Calculations on a neutral Bi atom on Si's site in Cl-covered Si(001)-2×1 (2.36 nm² cell) with r²SCAN+rVV10 yield a mean length of the Bi atom's bonds to the host (in the top atomic layer) of 2.76 Å, a mean length of the Bi atom's bonds to the host (in the second atomic layer) of 2.70 Å, a mean length of the Bi atom's bonds to the host (in the third atomic layer (between the dimer rows)) of 2.66 Å, a mean length of the Bi atom's bonds to the host (in the third atomic layer (under a dimer row)) of 2.65 Å, a mean length of the Bi atom's bonds to the host (in the fourth atomic layer (between the dimer rows)) of 2.66 Å and a mean length of the Bi atom's bonds to the host (in the fourth atomic layer (under a dimer row)) of 2.62 Å.